Calculated properties

With HSE06, we obtain for the lithium–vacancy complex (Li_Ga–V_O) in monoclinic Ga2O3 (charge -1, spin 1/2, on the O site with 3 Ga at a mean 1.91 Å and the Ga site with 6 O at a mean 2.00 Å, about C1 symmetry, nucleus: O with 3 Ga at 1.85 to 1.94 Å, 1.85 Å from the atom with the most spin) (remark: this charge is never the stable one) an isotropic ¹⁷O hyperfine coupling a of -45.9 MHz, an axial ¹⁷O hyperfine coupling b (A∥ = a + 2b) of -10.0 MHz, a quadrupole coupling eQVzz/h of ¹⁷O of 6.81 MHz, a field-gradient asymmetry η of 0.15, a net spin on the atom (in its Voronoi cell) of 0.059 electrons and a net s spin on the atom (in its PAW sphere) of 0.005 electrons. Calculations on the aqueous cleavage of the Si-O bond of Si-OH at a corner of the cube Si8O12, whose other corners bear H (a cluster model of SiO2) by acid hydrolysis with H3O⁺ (3 further explicit waters, etchant at 1 mol/L, associative path) with ωB97M-V/SMD//B3LYP-D4 (remark: this method missed its lab check; probably too high, as the hydronium must stay beside the bond) yield an electronic energy of the reactant complex relative to the separated reactants of -31.1 kJ/mol, an electronic energy of the first transition state relative to the separated reactants (Si-O forms and 2 H transfers) of 28.3 kJ/mol, an electronic energy of the intermediate relative to the separated reactants (adduct) of 19.0 kJ/mol, an electronic energy of the second transition state relative to the separated reactants (Si-O breaks and 2 H transfers) of 27.9 kJ/mol and an electronic energy of the product complex relative to the separated reactants of -33.4 kJ/mol. With r²SCAN, we obtain for an O atom (bonded to 4 Zn; 2.71 Å from the defect) at an O vacancy (charge 0; the missing O was bonded to 1 Ga and 3 Zn; nearest metals Ga at 1.6 Å, Zn at 1.7 Å, Zn at 2.6 Å, Zn at 2.8 Å and Ga at 3.2 Å) in amorphous Ga-Zn-O with Ga:Zn = 1:5 (remark: not checked against measurements; a learned potential made the glass; with the core hole its sign may differ) an initial-state O 1s binding-energy shift (relative to its element's mean in the defect-free film) of 0.23 eV and an initial-state O 1s binding-energy shift (relative to the same atom without the defect) of 0.28 eV. Calculations on a C atom (in C5O5W; bonded to O and W, and to 3 Ru of the surface) of the adsorbed product of the step W(CO)6 → W(CO)5* + CO* on Ru(0001) (clean surface) (0.99 nm⁻² coverage) with r²SCAN on r²SCAN+rVV10 geometries (remark: the product may have lower forms) yield a Bader charge of C (ground state) of 0.45 e, a Bader charge of C (with the core hole, counting its charge) of -0.23 e and an adsorbate's gain of Bader electrons with the core hole (which overstates the charge transfer) of 1.09. Calculations on diffusion of interstitial carbon in titanium aluminum nitride Ti2AlN (#194) (C replacing N at rest, the N atom expelled, D along [001] (slowest direction)) with PBEsol + harmonic transition-state theory on rescaled r²SCAN geometries and vibrations (remark: not checked against measurements; the lowest interstitial has a host atom off its site, which may take a high barrier to reach; in the undisturbed crystal it would dissolve less, bind to vacancies more strongly and perhaps move faster; reaching this path from the most stable site may cost more) yield a log10 of the diffusivity in m²/s (100 °C) of -65.3, a log10 of the diffusivity in m²/s (400 °C) of -38.7, a log10 of the diffusivity in m²/s (800 °C) of -26.4, an activation energy of diffusion (Arrhenius slope at 400 °C) of 4.42 eV and a log10 of the diffusion prefactor D0 in m²/s (400 °C) of -5.6. Calculations on atomic H surface species on the Al-terminated (100) face of NiAl with r²SCAN+rVV10//rev-vdW-DF2 (remark: the same calculation in rev-vdW-DF2 missed its lab check) yield a formation energy (against H2(g)) of -0.58 eV. Calculations on a Zn atom (bonded to 5 O; 2.94 Å from the defect) at an O vacancy holding two H (charge +2; as one H on metal and a hydroxyl; the missing O was bonded to 4 Zn; nearest metals Zn at 1.8 Å, Zn at 1.9 Å, Zn at 2.1 Å, Zn at 2.4 Å and Zn at 3.4 Å) in amorphous Ga-Zn oxide (Ga:Zn = 1:2) with LAK on r²SCAN geometries (remark: such values missed their lab check; a learned potential made the glass) yield a quadrupole coupling C_Q of ⁶⁷Zn of 13.4 MHz. With harmonic transition-state theory on optB88-vdW//rev-vdW-DF2, we obtain for the reaction CO* → C* + O* on Al/Co-terminated CoAl(110) precovered with 6.6 O per nm² (in-plane cell area 0.91 nm²) (remark: the same calculation in rev-vdW-DF2 missed its lab check on clean surfaces' barriers) a log10 of the backward rate constant in s⁻¹ (300 °C, per site at unit coverages) of -0.7. Calculations on the carbon–chlorine complex (C_Si–Cl_C) in 4H-SiC (lowest-energy configuration for each charge state) with r²SCAN (remark: not checked against measurements) yield a relaxation volume (charge +3, Fermi level at the valence band top) of 2.3 Å³, a relaxation volume (charge +3, Fermi level at the conduction band bottom) of 3.4 Å³, a slope of the formation energy with tensile biaxial strain in the (001) plane (charge +3, Fermi level at the valence band top) of -212 meV/%, a slope of the formation energy with tensile strain under uniaxial stress along [100] (charge +3, Fermi level at the valence band top, minimum over orientations) of -119 meV/% and a slope of the formation energy with tensile strain under uniaxial stress along [100] (charge +3, Fermi level at the valence band top, maximum over orientations) of -15 meV/%. Calculations on gallium on the hafnium site near the interface of a-HfO2 on a-InGa3Zn2O8 (z = 0.5 Å into a-HfO2 (z = 0 at interface 1), bonding neighbors: 6 O) with HISS (remark: one site in one model; not converged with the cell's size; the same calculation in HSE06 missed its lab check) yield a transition level above valence band of amorphous InGa3Zn2O8 (0/-1) of 1.77 eV. Calculations on gaseous BHBr2 (name: dibromoborane) with G0W0@ωB97X-D3(BJ)//ωB97X-D3(BJ) yield a binding energy of occupied level 1 (counted from the highest, with levels of like energy grouped) of 10.9 eV, a binding energy of occupied level 2 (counted from the highest, with levels of like energy grouped) of 11.2 eV, a binding energy of occupied level 3 (counted from the highest, with levels of like energy grouped) of 12.5 eV, a binding energy of occupied level 4 (counted from the highest, with levels of like energy grouped) of 13.8 eV, a binding energy of occupied level 5 (counted from the highest, with levels of like energy grouped) of 14.5 eV and a binding energy of occupied level 6 (counted from the highest, with levels of like energy grouped) of 17.5 eV. Calculations on a magnesium atom occupying a platinum lattice site in Pt-Al compound PtAl2 (#225) (chemical potentials bounded by the elemental phases or spontaneous vacancy formation, competing compounds not considered) with r²SCAN (remark: not checked against measurements) yield a solution energy (Pt-rich, Mg from bulk Mg) of 4.19 eV and a solution energy (Al-rich, Mg from bulk Mg) of 1.29 eV. With RPBE on rescaled rev-vdW-DF2 geometries, we obtain for an atomic F overlayer on Al3Ti(110) with Al termination (5.7 at./nm² of F) (remark: the same calculation in rev-vdW-DF2 missed its lab check on pure metals) a mean adsorption energy per F atom (F taken from gaseous HF minus ½ H2, negative if exothermic) of -1.29 eV. Calculations on a technetium atom occupying a silicon lattice site in β-Si3N4 (charge -2, spin 1/2, about C1 symmetry, nucleus: Si with 4 N at 1.65 to 1.77 Å, 3.06 Å from the atom with the most spin) with r²SCAN on HSE06 geometries yield a net spin on the atom (in its Voronoi cell) of 0.015 electrons. With r²SCAN, we obtain for F on N's site next to Sn on Ga's site in wurtzite GaN (P63mc) (in its lowest form at each charge) (remark: the pair may not be bound; not checked against measurements) a lowest principal value of the elastic dipole (positive if it expands the crystal) (charge +3, Fermi level at the valence band top) of 9.7 eV, a middle principal value of the elastic dipole (positive if it expands the crystal) (charge +3, Fermi level at the valence band top) of 23.7 eV and a highest principal value of the elastic dipole (positive if it expands the crystal) (charge +3, Fermi level at the valence band top) of 23.7 eV. With r²SCAN, we obtain for an H-decorated O vacancy near the Al2O3 interface on the As-terminated In0.5Ga0.5As(001) surface (interface 1 (upper In0.5Ga0.5As(001), As-terminated, against Al2O3) + 2.8 Å into a-Al2O3) (remark: one site in one model; not checked against measurements) a passivation reaction energy (negative if exothermic) exchanging atoms with H2 molecules (Fermi level at mid-gap of In0.5Ga0.5As) of -0.34 eV.